{"compound": "(10-10) Li2HfF6 surface", "space_group": "P-31m, trigonal", "system": "12.9 Å film", "method": "PET-MAD-S 1.6 (machine-learned potential)", "surface formation energy [J/m^2]": 0.38}